RPBE//rev-vdW-DF2 run on Ti(CH3)Cl3 adsorbed on Al-terminated γ-TiAl(110) precovered with 8.8 Cl per nm², 1.37 nm² cell (remark: the same calculation in rev-vdW-DF2 missed its lab check on clean surfaces; the surface itself rearranges; the layer rearranges into a lower form than its reference; an adsorbed state may be short-lived; the search may have missed a lower arrangement of the layer; may include a further rebuilding of the surface; the layer is metastable) finished: binding energy to the surface (negative if bound) = 0.43 eV
r²SCAN run on Si (Fd-3m) doped with 1.56 at.% substitutional V (7.7×10²⁰ cm⁻³), neutral dopants in a periodic supercell, undoped r2SCAN lattice parameters (remark: not checked against measurements) finished: computed band gap change due to dopant-induced lattice strain alone = 0.009 eV
PBEsol on r²SCAN+rVV10 geometries run on perovskite-structured LaLuO₃, epitaxial (110) film, in-plane biaxial strain of -2%, orthorhombic Pnma, pseudocubic cell with a ≤ b (remark: not checked against measurements) finished: site-averaged aa component of the O Born effective charge tensor = -2.72 e, mean Born effective charge Z*bb of O = -2.72 e, mean cc component of the Born effective charge tensor of O = -2.54 e
r²SCAN+rVV10 run on HfS2 (space group P-3m1), 1T polytype, in tension along [2-1-10], other stresses relaxed finished: ε_trans (⊥ load, ⊥ [011̄0]) at ε_axial = +1% = -0.2 %, ε_trans (⊥ load, ⊥ [011̄0]) at ε_axial = +2.5% = -0.5 %, ε_trans (⊥ load, ⊥ [011̄0]) at ε_axial = +5% = -1.0 %, ε_trans (⊥ load, ⊥ [011̄0]) at ε_axial = +7.5% = -1.6 %, ε_trans (⊥ load, ⊥ [011̄0]) at ε_axial = +10% = -2.2 %, ε_trans (⊥ load, ⊥ [011̄0]) at ε_axial = +12.5% = -3.0 %
HSE06 on r²SCAN geometries run on amorphous In-Zn-O with In:Zn = 1:1, In atom (with a share of the trapped electrons; neighbours O at 2.14, 2.14, 2.22 and 2.52 Å; nearest metal Zn at 2.61 Å; 2.33 Å from the defect) at an O vacancy holding one H (charge -1; as H on metal; the missing O was bonded to 3 In; nearest metals In at 2.1 Å, In at 2.2 Å, In at 2.3 Å, Zn at 3.1 Å and Zn at 3.2 Å) (remark: such values missed their lab check, which had only other elements; a learned potential made the glass; it may ionize in a larger cell; metals trap two of the electrons, and in HSE06 such forms are almost never as stable as charge +1) finished: ¹¹⁵In NMR quadrupolar coupling parameter C_Q = -330 MHz, electric field gradient asymmetry parameter = 0.65
r²SCAN+rVV10 run on bromine-passivated Ge(100)-2×1 surface with one bromine atom on each dimer atom, etch step (*Ge)2(*GeBr)GeBr + H2O(g) → (*Ge)2GeBr(OH) + *GeHBr (H2O breaking the Ge-Ge dimer bond), cell area 1.28 nm² finished: change in zero-point energy from the adsorbed reactant to the transition state = -0.14 eV, zero-point energy difference, transition state minus isolated reactants = -0.07 eV, zero-point energy correction to the adsorption energy prior to reaction = 0.07 eV, ZPE correction to ΔE_rxn (product relative to separated reactants) = -0.01 eV
PW6B95-D3(BJ)//ωB97X-D3(BJ) run on AlH(CH₃)₂·CH₃C(O)OH adduct preceding gas-phase protolysis to Al(CH₃C(O)O)(CH₃)₂ and H₂, in the singlet electronic state (remark: not checked against measurements) finished: enthalpy minus the summed enthalpies of the isolated reactants, all at 298 K = -113.1 kJ mol⁻¹
ωB97M-V/SMD//B3LYP-D4 with 12 explicit outer waters plus a DLPNO-CCSD(T) correction found without them run on ionization equilibrium [Sb(HO₂)(OH)₅]⁻ ⇌ H⁺ + [Sb(O₂)(OH)₅]²⁻ in water, ligand, in any protonation state: peroxide (remark: the same calculation in ωB97M-V/SMD missed its lab check; the method's mean absolute error on like measurements is 1.9 log units) finished: pKa (25 °C) = 14.2
DD-PBE0 run on H interstitial in amorphous In-Sb-O (In:Sb = 5:1), electron chemical potential at the CBM, ½H₂ as the reservoir (remark: a learned potential made the glass; not checked against measurements; some of its traps are shallow in r2SCAN, and may ionise in a larger cell) finished: standard deviation of the formation energy over sites, charge state -1 = 0.38 eV
RPBE on rescaled rev-vdW-DF2 geometries run on atomic sulfur adsorbed on the Al–Co-terminated (110) surface of CoAl, 1.5 S atoms per nm², energetically preferred site (remark: the same calculation in rev-vdW-DF2 missed its lab check on pure metals) finished: adsorption energy Ead of sulfur with μ_S = E(H₂S) − E(H₂) (gas-phase molecules, Ead < 0 exothermic) = -1.61 eV
HSE run on B4 zinc monoxide, pair made of Zn-site In and O-site N, charge +1, spin 1/2, about C1 symmetry, nucleus: O with 4 Zn at 1.97 to 1.99 Å, 3.12 Å from the atom with the most spin finished: a_iso(¹⁷O) = -10.8 MHz, ¹⁷O dipolar hyperfine coupling T (A∥ = a_iso + 2T) = -7.52 MHz, e²qQ/h for ¹⁷O = -0.53 MHz, asymmetry parameter η = 0.82, spin density integrated over the atom's Voronoi cell = 0.042 electrons, local s-channel spin population (PAW-sphere projection) = 0.002 electrons
r²SCAN+rVV10 run on a single W adatom on bare NiAl(110), unreacted with the surface (remark: this method missed its lab check) finished: Eb = E_slab + E_atom − E_slab+atom = 4.21 eV
HISS run on zinc-blende SiGe, pair made of Si-site B and the Si vacancy, alloy with ordered site occupancy, spin-only moment 1 μ_B at charge state 0, 2 μ_B at charge state -1 (remark: the spin is unsure; such values missed their lab check) finished: Franck–Condon energy EFC in final charge state 0, from the ground-state geometry of initial charge state -1 = 0.12 eV, Huang–Rhys factor for lattice relaxation after the charge-state change -1 → 0, evaluated in charge state 0 = 8.3, effective phonon energy ħΩ in charge state 0, along the 0/-1 configuration coordinate = 15 meV, Franck–Condon energy EFC in final charge state -1, from the ground-state geometry of initial charge state 0 = 0.12 eV, Huang–Rhys factor for lattice relaxation after the charge-state change 0 → -1, evaluated in charge state -1 = 8.3, effective phonon energy ħΩ in charge state -1, along the 0/-1 configuration coordinate = 15 meV
rev-vdW-DF2 on r²SCAN+rVV10 geometries run on B- and P-doped silica glass with B:P:Si = 3:2:14 (simulated as Si₂₈B₆P₄O₇₅), reaction P-O + H2S → P-SH + H-O of one molecule with one P-O bond, one typical site, d(P–O) = 1.56 Å, ∠P–O–Si = 134°, attacked P coordination 4 O, leaving O coordination 1 P + 1 Si (remark: the same calculation in r2SCAN+rVV10 missed its lab check on reaction energies; the glass is a bond-switching model) finished: reaction energy relative to the gas-phase molecule and the pristine glass (negative = exothermic) = 0.73 eV
HISS run on oxygen interstitial near the heterointerface of an amorphous HfO₂ film on amorphous InGa₃Zn₂O₈, interface 2, depth 3.4 Å into a-HfO₂, CN(Hf) = 2 and CN(O) = 1 for charge +2, CN(Hf) = 3 for charge -2 (remark: one site in one model; shallow levels aren't counted; includes a wider rearrangement of the stack; the defect moves or rebonds away from this site; its depth differs with its charge) finished: stable charge state q at EF = EV (amorphous InGa₃Zn₂O₈) = 2 e, stable charge state with the Fermi level at the conduction band minimum of a-InGa₃Zn₂O₈ = -2 e
r²SCAN run on near-interface Si dangling bond (two C and one O back-bonds) at SiO₂/3C-SiC(001), 0.7 Å into the 3C-SiC from interface 1, total charge 0, reaction: Si• + H2 → Si-H + H (remark: one path at one site in one model; the end is hardly a minimum; only H's modes are counted; the same calculation in HSE06 missed its lab check) finished: zero-point energy contribution to the forward reaction barrier for hydrogen (¹H) = -0.112 eV, zero-point vibrational energy (ZPVE) correction to the forward barrier height, deuterium case = -0.079 eV, ZPE(transition state) − ZPE(final state) for hydrogen = -0.037 eV, change in reverse barrier height due to zero-point energy, D case = -0.026 eV, ZPE correction to the reaction energy (H) = -0.075 eV, difference in zero-point energy between products and reactants, with deuterium = -0.053 eV